DFT results

Sc3TaN4 (Cmmm) by optB88-vdW => density of states within about 0.2 eV of the Fermi level 0.236 states/eV per atom